Computed values

According to transition-state theory on rev-vdW-DF2//r2SCAN+rVV10, the reaction GeH3SiH3(g) + H* → GeH3* + SiH4(g) (exchange with a surface group; the molecule's Ge atom gives one of its own H atoms to the leaving group, and takes the surface's) at a surface Ge atom next to Ge on H-saturated Si(001)-(2×1) surface (lateral cell size 2.36 nm²) (remark: not checked against measurements) has a log10 k for the surface reaction of the adsorbed reactant (k in s⁻¹, 800 °C) of 6.8.